DFT results

Sc₃BC₃ [No. 123]
functional: PET-OMAD-S (machine-learned potential)
formation energy per atom: -0.6 eV per atom

ordered LiMg₀.₅Cd₀.₅ [No. 225]
functional: r2SCAN
formation energy per atom: -0.2 eV per atom

Sc2N [P63mc]
functional: rMS-RPBEl
formation energy per atom: -1.2 eV per atom

CaS₂ [No. 15]
functional: LDA
formation energy per atom: -1.5 eV per atom